{"formula": "RbKCdO2", "sg": "I4mm, #107", "xc": "r2SCAN shifted to the HSE06 gap", "E_onset (direct absorption, α = 1/μm) [eV]": 3.73, "calculated blueshift of the absorption onset from the bandgap [eV]": 0.68, "E_onset (direct absorption, α = 10/μm) [eV]": 4.18, "direct absorption coefficient at 589 nm [per μm]": 0.00, "η_max of an ideal 0.5 μm thick solar cell (direct transitions only) [%]": 0.9}
{"formula": "Rb5Br4F", "sg": "I4, #79", "xc": "r2SCAN+rVV10 shifted to the HSE06 gap", "E_onset (direct absorption, α = 1/μm) [eV]": 5.51, "calculated blueshift of the absorption onset from the bandgap [eV]": 0.03, "E_onset (direct absorption, α = 10/μm) [eV]": 6.50, "direct absorption coefficient at 589 nm [per μm]": 0.00, "η_max of an ideal 0.5 μm thick solar cell (direct transitions only) [%]": 0.0}
{"formula": "PdGeO4", "sg": "C2/m, #12", "xc": "r2SCAN+rVV10 shifted to the HSE06 gap", "E_onset (direct absorption, α = 1/μm) [eV]": 3.49, "calculated blueshift of the absorption onset from the bandgap [eV]": 0.38, "E_onset (direct absorption, α = 10/μm) [eV]": 3.73, "direct absorption coefficient at 589 nm [per μm]": 0.00, "η_max of an ideal 0.5 μm thick solar cell (direct transitions only) [%]": 1.2}
{"formula": "Al(NH3)2F3", "sg": "C2/m, #12", "xc": "r2SCAN+rVV10 shifted to the HSE06 gap", "E_onset (direct absorption, α = 1/μm) [eV]": 8.20, "calculated blueshift of the absorption onset from the bandgap [eV]": 0.05, "E_onset (direct absorption, α = 10/μm) [eV]": 9.77, "direct absorption coefficient at 589 nm [per μm]": 0.00, "η_max of an ideal 0.5 μm thick solar cell (direct transitions only) [%]": 0.0}
{"formula": "Na2MgSiO4", "sg": "Pc, #7", "xc": "r2SCAN shifted to the HSE06 gap", "E_onset (direct absorption, α = 1/μm) [eV]": 6.51, "calculated blueshift of the absorption onset from the bandgap [eV]": 0.87, "E_onset (direct absorption, α = 10/μm) [eV]": 6.93, "direct absorption coefficient at 589 nm [per μm]": 0.00, "η_max of an ideal 0.5 μm thick solar cell (direct transitions only) [%]": 0.0}
{"formula": "Cs4Mn2PdF12", "sg": "I4_1/amd, #141", "xc": "r2SCAN+U shifted to the HSE06 gap", "E_onset (direct absorption, α = 1/μm) [eV]": 3.64, "calculated blueshift of the absorption onset from the bandgap [eV]": 0.07, "E_onset (direct absorption, α = 10/μm) [eV]": 4.17, "direct absorption coefficient at 589 nm [per μm]": 0.00, "η_max of an ideal 0.5 μm thick solar cell (direct transitions only) [%]": 0.7}
{"formula": "Cs3DyEr2Se6", "sg": "C2/m, #12", "xc": "r2SCAN+rVV10 shifted to the HSE06 gap", "remark": "4f levels left out", "E_onset (direct absorption, α = 1/μm) [eV]": 3.36, "calculated blueshift of the absorption onset from the bandgap [eV]": 0.79, "E_onset (direct absorption, α = 10/μm) [eV]": 3.45, "direct absorption coefficient at 589 nm [per μm]": 0.00, "η_max of an ideal 0.5 μm thick solar cell (direct transitions only) [%]": 1.4}
{"formula": "Cs2ThSe3", "sg": "C2/m, #12", "xc": "r2SCAN+rVV10 shifted to the HSE06 gap", "E_onset (direct absorption, α = 1/μm) [eV]": 3.51, "calculated blueshift of the absorption onset from the bandgap [eV]": 0.25, "E_onset (direct absorption, α = 10/μm) [eV]": 3.70, "direct absorption coefficient at 589 nm [per μm]": 0.00, "η_max of an ideal 0.5 μm thick solar cell (direct transitions only) [%]": 1.1}
{"formula": "Na2Th(PO4)2", "sg": "C2/c, #15", "xc": "r2SCAN shifted to the HSE06 gap", "E_onset (direct absorption, α = 1/μm) [eV]": 6.97, "calculated blueshift of the absorption onset from the bandgap [eV]": 0.06, "E_onset (direct absorption, α = 10/μm) [eV]": 7.14, "direct absorption coefficient at 589 nm [per μm]": 0.00, "η_max of an ideal 0.5 μm thick solar cell (direct transitions only) [%]": 0.0}
{"formula": "BeAlH5", "sg": "C2/c", "xc": "r2SCAN shifted to the HSE06 gap", "E_onset (direct absorption, α = 1/μm) [eV]": 5.75, "calculated blueshift of the absorption onset from the bandgap [eV]": 0.94, "E_onset (direct absorption, α = 10/μm) [eV]": 6.65, "direct absorption coefficient at 589 nm [per μm]": 0.00, "η_max of an ideal 0.5 μm thick solar cell (direct transitions only) [%]": 0.0}
{"formula": "V2SiO4", "sg": "Pnma, #62", "xc": "r2SCAN+U shifted to the HSE06 gap", "E_onset (direct absorption, α = 1/μm) [eV]": 3.97, "calculated blueshift of the absorption onset from the bandgap [eV]": 0.96, "E_onset (direct absorption, α = 10/μm) [eV]": 4.41, "direct absorption coefficient at 589 nm [per μm]": 0.00, "η_max of an ideal 0.5 μm thick solar cell (direct transitions only) [%]": 0.3}
{"formula": "LiLuP2S6", "sg": "C2/c, #15", "xc": "r2SCAN+rVV10 shifted to the HSE06 gap", "E_onset (direct absorption, α = 1/μm) [eV]": 4.09, "calculated blueshift of the absorption onset from the bandgap [eV]": 0.30, "E_onset (direct absorption, α = 10/μm) [eV]": 4.36, "direct absorption coefficient at 589 nm [per μm]": 0.00, "η_max of an ideal 0.5 μm thick solar cell (direct transitions only) [%]": 0.0}
{"formula": "barium cerate", "sg": "Imma, #74", "xc": "r2SCAN shifted to the HSE06 gap", "E_onset (direct absorption, α = 1/μm) [eV]": 4.46, "calculated blueshift of the absorption onset from the bandgap [eV]": 0.34, "E_onset (direct absorption, α = 10/μm) [eV]": 4.65, "direct absorption coefficient at 589 nm [per μm]": 0.00, "η_max of an ideal 0.5 μm thick solar cell (direct transitions only) [%]": 0.0}
{"formula": "Rb2NaLaBr6", "sg": "P2_1/c, #14", "xc": "r2SCAN+rVV10 shifted to the HSE06 gap", "E_onset (direct absorption, α = 1/μm) [eV]": 5.89, "calculated blueshift of the absorption onset from the bandgap [eV]": 0.05, "E_onset (direct absorption, α = 10/μm) [eV]": 5.94, "direct absorption coefficient at 589 nm [per μm]": 0.00, "η_max of an ideal 0.5 μm thick solar cell (direct transitions only) [%]": 0.0}
{"formula": "YI2F", "sg": "Immm, #71", "xc": "r2SCAN+rVV10 shifted to the HSE06 gap", "E_onset (direct absorption, α = 1/μm) [eV]": 3.92, "calculated blueshift of the absorption onset from the bandgap [eV]": 0.58, "E_onset (direct absorption, α = 10/μm) [eV]": 4.13, "direct absorption coefficient at 589 nm [per μm]": 0.00, "η_max of an ideal 0.5 μm thick solar cell (direct transitions only) [%]": 0.1}
{"formula": "C14H10O5", "sg": "C2/c, #15", "xc": "r2SCAN+rVV10 shifted to the HSE06 gap", "E_onset (direct absorption, α = 1/μm) [eV]": 3.96, "calculated blueshift of the absorption onset from the bandgap [eV]": 0.07, "E_onset (direct absorption, α = 10/μm) [eV]": 3.97, "direct absorption coefficient at 589 nm [per μm]": 0.00, "η_max of an ideal 0.5 μm thick solar cell (direct transitions only) [%]": 0.0}
{"formula": "KHgF2", "sg": "Pm", "xc": "r2SCAN shifted to the HSE06 gap", "E_onset (direct absorption, α = 1/μm) [eV]": 4.58, "calculated blueshift of the absorption onset from the bandgap [eV]": 1.04, "E_onset (direct absorption, α = 10/μm) [eV]": 4.65, "direct absorption coefficient at 589 nm [per μm]": 0.00, "η_max of an ideal 0.5 μm thick solar cell (direct transitions only) [%]": 0.0}
{"formula": "Rb5TlCl6", "sg": "C2/m, #12", "xc": "r2SCAN shifted to the HSE06 gap with spin–orbit coupling", "E_onset (direct absorption, α = 1/μm) [eV]": 5.14, "calculated blueshift of the absorption onset from the bandgap [eV]": 0.00, "E_onset (direct absorption, α = 10/μm) [eV]": 5.14, "direct absorption coefficient at 589 nm [per μm]": 0.00, "η_max of an ideal 0.5 μm thick solar cell (direct transitions only) [%]": 0.0}
{"formula": "Cs2UCl5F", "sg": "Cm, #8", "xc": "r2SCAN+U shifted to the HSE06 gap", "E_onset (direct absorption, α = 1/μm) [eV]": 5.31, "calculated blueshift of the absorption onset from the bandgap [eV]": 1.90, "E_onset (direct absorption, α = 10/μm) [eV]": 5.43, "direct absorption coefficient at 589 nm [per μm]": 0.00, "η_max of an ideal 0.5 μm thick solar cell (direct transitions only) [%]": 0.3}
{"formula": "NaPb2YBr8", "sg": "P2/m, #10", "xc": "r2SCAN shifted to the HSE06 gap with spin–orbit coupling", "E_onset (direct absorption, α = 1/μm) [eV]": 3.59, "calculated blueshift of the absorption onset from the bandgap [eV]": 0.24, "E_onset (direct absorption, α = 10/μm) [eV]": 3.75, "direct absorption coefficient at 589 nm [per μm]": 0.00, "η_max of an ideal 0.5 μm thick solar cell (direct transitions only) [%]": 1.0}
{"formula": "Na5AmO6", "sg": "C2/m, #12", "xc": "r2SCAN shifted to the HSE06 gap with spin–orbit coupling", "E_onset (direct absorption, α = 1/μm) [eV]": 4.43, "calculated blueshift of the absorption onset from the bandgap [eV]": 0.74, "E_onset (direct absorption, α = 10/μm) [eV]": 4.80, "direct absorption coefficient at 589 nm [per μm]": 0.00, "η_max of an ideal 0.5 μm thick solar cell (direct transitions only) [%]": 0.1}
{"formula": "C4H14N2O16Se6Zn2", "sg": "P-1, #2", "xc": "r2SCAN+rVV10 shifted to the HSE06 gap", "E_onset (direct absorption, α = 1/μm) [eV]": 5.28, "calculated blueshift of the absorption onset from the bandgap [eV]": 0.07, "E_onset (direct absorption, α = 10/μm) [eV]": 5.64, "direct absorption coefficient at 589 nm [per μm]": 0.00, "η_max of an ideal 0.5 μm thick solar cell (direct transitions only) [%]": 0.0}
{"formula": "Li2FeAlO4", "sg": "Pc", "xc": "r2SCAN+U shifted to the HSE06 gap", "E_onset (direct absorption, α = 1/μm) [eV]": 4.87, "calculated blueshift of the absorption onset from the bandgap [eV]": 0.08, "E_onset (direct absorption, α = 10/μm) [eV]": 5.26, "direct absorption coefficient at 589 nm [per μm]": 0.00, "η_max of an ideal 0.5 μm thick solar cell (direct transitions only) [%]": 0.0}
{"formula": "Na3Ca2AuO6", "sg": "C2/m, #12", "xc": "r2SCAN shifted to the HSE06 gap", "E_onset (direct absorption, α = 1/μm) [eV]": 3.55, "calculated blueshift of the absorption onset from the bandgap [eV]": 0.26, "E_onset (direct absorption, α = 10/μm) [eV]": 3.77, "direct absorption coefficient at 589 nm [per μm]": 0.00, "η_max of an ideal 0.5 μm thick solar cell (direct transitions only) [%]": 1.1}